First-principles data

| Compound | Symmetry | Method | net spin moment [μB/atom] |
|---|---|---|---|
| Sc2Co4Ga3 | C2/m | DFT-r2SCAN | 0.0 |